Simulation summary

Calculations on the reaction CH3OH* → CH3O* + H* on Ru(10-15) precovered with 1.8 (EtCp) per nm² (1.69 nm² cell) with rev-vdW-DF2 (remark: this method missed its lab check on clean surfaces' barriers) yield an activation barrier from the adsorbed reactant of 0.49 eV and a reverse activation barrier from the separately adsorbed products of 1.53 eV. With rev-vdW-DF2, we obtain for an ordered monolayer of the sulfonic acid C8H18O3S (R-SO3H → RSO3* + ½ H2, R = octyl) on Ni(111) (clean surface) (4.81 molecules per nm², 1 per cell) (remark: this kind of calculation missed its lab check; such changes were mostly too negative) a change in work function on coating of -0.65 eV.